Crystal & Method & Remark & Result \\
\hline
gas-phase dissociative electron attachment e⁻ + Ti(OiPr)2 → Ti(OiPr) + OiPr⁻ & PBE0-D3(BJ)//ωB97X-D3(BJ) & not checked against measurements; a ground state's spin is unsure & thermochemical threshold energy at 0 K 3.22 eV \\
reduction half-reaction [Ir(OH)$_3$(H$_2$O)$_3$]⁺ + H⁺ + e⁻ ⇌ [Ir(OH)$_2$(H$_2$O)$_4$]⁺ in aqueous solution & PBE0-D3(BJ)/SMD//B3LYP-D4 with 12 explicit outer waters & the method's mean absolute error on like measurements is 0.19 V & standard reduction potential vs SHE 0.94 V \\